r2SCAN gives Mg8InAl2 (Imm2) a spectral reflectance R(λ) at 450 nm of 83 %, a spectral reflectance R(λ) at 550 nm of 82 %, a spectral reflectance R(λ) at 633 nm of 80 % and a spectral reflectance R(λ) at 650 nm of 80 %. r2SCAN predicts that Ti4MnN2 (Cmcm) has a Drude plasma energy ħΩ_p of 2.10 eV, a √⟨v_F²⟩ of 2.43 ×10⁵ m/s, a λ × ρ0 of 29.8 ×10⁻¹⁶ Ω m², a lowest free-carrier plasma energy of 0.87 eV, a maximum plasma energy ħω_p of 3.05 eV and a figure of merit ρλ along the optimal transport axis of 14.8 ×10⁻¹⁶ Ω m². r2SCAN gives CaRh4Sn6 (I-42m) an interband part of Im ε(ω) at a photon energy of 0.5 eV of 21, an interband part of Im ε(ω) at a photon energy of 0.75 eV of 19, an interband part of Im ε(ω) at a photon energy of 1 eV of 14, an interband part of Im ε(ω) at a photon energy of 1.25 eV of 11, an interband part of Im ε(ω) at a photon energy of 1.5 eV of 12 and an interband part of Im ε(ω) at a photon energy of 2 eV of 22. r2SCAN gives Pa2NHSe2 (Ibam) a PDOS(EF) of protactinium 6d orbitals per eV per atom of Pa of 0.13, a PDOS(EF) of protactinium 5f orbitals per eV per atom of Pa of 0.70, a PDOS(EF) of nitrogen 2p orbitals per eV per atom of N of 0.007, a PDOS(EF) of hydrogen 1s orbitals per eV per atom of H of 0.007 and a PDOS(EF) of selenium 4p orbitals per eV per atom of Se of 0.021.